DFT results

r2SCAN+rVV10 run on GaN(10-10), with one NH2 on each top Ga and one H on each top N, after adsorbing 2.0 HCl per nm², 0.99 nm² cell finished: ΔV_vac relative to the unmodified surface, referenced to the bulk-like potential in the slab interior = 1.00 eV